Computed values

Formula  Space group  System  Theory  Electronic DOS in a window of about ±0.4 eV centered on the Fermi energy [states/eV per atom]
tetragonal RuRhCoAl₃  P4mm  -  r2SCAN meta-GGA  0.362
hexagonal BaLaZn₄  P6/mmm  -  r2SCAN+SOC  0.721
NiSnSb  R-3m  -  optB88-vdW  0.511
Zr2AgSe4  I41/amd  Li substituting for Ag, 1 in 4  MS-PBEl  0.436
AlB2-type uranium diboride  -  Nb-for-U substitution, substitution level 1/12  HISS  0.392
monoclinic IrInO₄  P2/c  neutral In-on-Ir antisite defect, 24 atoms per supercell  AM05  0.582
Mg3CuAl3Ge2  P31m  neutral Ge-on-Mg antisite, 27-atom cell  r2SCAN meta-GGA  0.232
Pt5Se8Te2  P-3m1  neutral Pt interstitial, 45-atom cell  rVV10  0.367